Calculations on Hf₂Si₂SO₇ (space group Cm) with DFT (LDA) yield a conduction-band effective mass of 1.53 m_0. With DFT (PBE), we obtain for PbSiO3 (space group R32) a minimum optical phonon frequency ω_min at the Γ point (imaginary modes negative) of -91.75 cm-1. Calculations on CsPbCl₂Br perovskite (space group P4/mmm) (biaxial ε∥ = -2.4%, (100) plane) with PET-OMAD-S+D3(BJ) (machine-learned potential) yield a total energy per atom referenced to zero strain of 9.507 meV atom⁻¹ and a ⟨σ∥⟩ (tension positive) of -1.890 GPa. Calculations on Al3Nb3N8 (space group R-3m) with DFT (PBE) yield a conduction-band effective mass of 0.41 m_0. With DFT (PBEsol), we obtain for TiIrO₃ (space group R3c) a magnetic moment of 0.17 Bohr magnetons per atom. With DFT (LDA), we obtain for LaYNi₂O₆ (space group P4/mmm) (remark: doubtful: it includes the strain energy of another functional's geometry) a formation energy from the elements of -2.48 eV atom⁻¹. With rev-vdW-DF2, we obtain for ScGe₂SbS₅ (space group P3m1) a computed lowest direct bandgap of 0.836 eV. Calculations on Al₈P₇As (space group R3) with GFN1-xTB (tight binding) yield a C44 of 36.37 GPa, a Hill-averaged Poisson ratio of 0.269, a Vickers hardness (empirical model) of 5.428 GPa, a polycrystalline longitudinal sound velocity of 6.532 km/s, a S-wave velocity of the polycrystalline material of 3.675 km/s and a Debye temperature (elastic) of 450.0 K. With MACE-MPA-0 (machine-learned potential), we obtain for Ga₇P₆As (space group Imm2) (uniaxially strained by +2% along [100], zero transverse strain) a total energy per atom referenced to zero strain of 3.620 meV atom⁻¹ and a uniaxial stress (tension positive) of 2.683 GPa. Calculations on Pb2ZrNbO6 (space group P4/mmm) (-1.5% uniaxial strain along [110]) with DFT (PBEsol) yield an average lateral strain of 0.550 %. Calculations on BaGeMoO₆ (space group P312) with DFT (r2SCAN) yield a conduction-band effective mass of 0.84 m_0. Calculations on AuAlCl4 (space group R-3m) with PBE+D3(BJ) yield a density ρ of 4.787 g/cm3, a mean distance to the closest neighbouring atom of 2.575 angstrom, a lattice parameter along the a axis of 3.704 angstrom, a cell parameter along the c axis of 32.04 angstrom and an average Cl-site bond length (3 nearest neighbors) of 2.575 angstrom.